Simulation summary

At the SCAN0 level, Au2Ga2Se3Te (C2, #5) shows a computed direct band gap of 1.473 eV.
At the HSE12+SOC level, Al5PAsSb3 (R3m, #160) shows a computed direct band gap of 1.092 eV and a harmonic average of the effective mass of holes over crystal directions of 0.230 m0.
According to HSE06+D3, AsAt3 (R-3) (at 1.5 GPa) has a computed direct band gap of 2.049 eV.
At the GGA-PBEsol level, BaSi6N8O (Imm2, #44) (at 3 GPa) shows a computed direct band gap of 4.370 eV.
According to B3PW91, CdAlAsSe (R3m, #160) (-3% biaxial strain in the (0001) plane) has a computed direct band gap of 2.210 eV.
According to HSE06 hybrid DFT, In6P3As2Sb (P-4m2, #115) has a computed direct band gap of 0.598 eV.
According to SOGGA, Ag2HgSiS3Se (Cm, #8) has a computed direct band gap of 0.529 eV.
According to MGGAC, ScAlN2 (P4/mmm, #123) (-1.2% biaxial strain in the (001) plane) has a computed direct band gap of 1.377 eV.
According to HSE06 hybrid DFT, AgCuAl2Se4 (I-42m) has a computed direct band gap of 1.784 eV.
At the GW (G₀W₀@LDA) level, strontium selenide (SrSe) (Fm-3m, #225) (on the lattice of BaSe) shows a computed direct band gap of 3.286 eV. In experiments on unstrained SrSe (NaCl type, Fm-3m), the smallest direct gap is 4.47 eV (single crystal, 2 K, direct gap at X point).
At the r2SCAN meta-GGA level, RuPSe (P21/c, #14) (on the lattice of RuAsSe) shows a computed direct band gap of 0.850 eV.
At the AM05 level, Ca2HgF6 (Immm, #71) (-1.2% biaxial strain in the (001) plane) shows a computed direct band gap of 3.052 eV.
At the HSE06+D3(BJ) level, PtS2Cl6 (P-1) (at 6 GPa) shows a computed direct band gap of 2.977 eV.
At the HSE06 hybrid DFT level, Ag3VS3Se (R3m, #160) shows a computed direct band gap of 1.879 eV.
According to WC, NaLiBe2P2 (P-3m1, #164) has a computed direct band gap of 2.000 eV.
According to PBE0, chalcopyrite Ga2PAs has a computed direct band gap of 2.640 eV. Experimentally, GaP0.5As0.5 (alloy, F-43m) has a smallest direct gap of 2.04 eV (polycrystal, 1e+17 carriers per cm³, 300 K, electroreflectance).